DFT results

ditungsten nitride (space group I4<sub>1</sub>/amd), Si<sub>N</sub> defect | PBEsol on r²SCAN geometries (remark: not checked against measurements; the host's order may not be its lowest) | defect formation energy of dissolved Si, chemical potentials set by bulk Si and N<sub>2</sub> 4.70 eV
HfC (space group Fm-3m), Ir on C's site | optB86b-vdW on r²SCAN geometries (remark: not checked against measurements) | Ir impurity formation energy, referenced to bulk Ir and diamond 5.51 eV
Ag atom inserted into amorphous ZrSiO<sub>4</sub>, q = -1, E<sub>F</sub> = E<sub>g</sub>/2 above the VBM, average of the lowest-energy sites of all cells | DD-PBE0 on r²SCAN geometries (remark: not checked against measurements; a learned potential made the glass) | incorporation energy relative to an isolated Ag atom 1.52 eV
zirconium carbide (space group Fm-3m), F<sub>i</sub> defect, lowest-energy site, F referenced to gas-phase F<sub>2</sub> | PBEsol on rescaled r²SCAN geometries (remark: not checked against measurements) | energy of solution ΔE<sub>sol</sub> (ZPE not included) -0.65 eV | solution energy E<sub>sol</sub> with r²SCAN ZPE -0.63 eV
diniobium nitride (space group P-31m), Bi<sub>N</sub> defect, energetically preferred site among the inequivalent ones | optB86b-vdW on r²SCAN geometries (remark: not checked against measurements) | defect formation energy of dissolved Bi, chemical potentials set by bulk Bi and N<sub>2</sub> 10.66 eV
trimolybdenum silicide (space group Pm-3n), K<sub>Si</sub> defect | r2SCAN (remark: not checked against measurements) | dissolution energy of K with elemental bulk K and Si as reference states 9.17 eV
tungsten carbide (space group P-6m2), S bound to the W vacancy, S coordinated by 2 C, vacancy formation energy included, S from H<sub>2</sub>S releasing H<sub>2</sub>, removed W referenced to elemental W | r²SCAN+rVV10 on rescaled r²SCAN geometries (remark: not checked against measurements) | energy of solution ΔE<sub>sol</sub> (ZPE not included) 6.98 eV | solution energy E<sub>sol</sub> with r²SCAN ZPE 6.90 eV
tantalum disilicide (space group P6<sub>2</sub>22), Cl bound to the Si vacancy, Cl coordinated by 5 Ta and 7 Si, vacancy formation energy included, Cl from HCl releasing H<sub>2</sub>, removed Si referenced to elemental Si | r²SCAN+rVV10 on rescaled r²SCAN geometries (remark: not checked against measurements) | energy of solution ΔE<sub>sol</sub> (ZPE not included) 3.69 eV | solution energy E<sub>sol</sub> with r²SCAN ZPE 3.69 eV